Within PET-OMAD-S (machine-learned potential), In2GaPSb2 (I-4m2, no. 119) (uniaxial strain ∥ [001]: +1%) is found to have an energy relative to the unstrained cell of 0.395 meV/atom and a uniaxial stress, positive in tension of 0.447 GPa.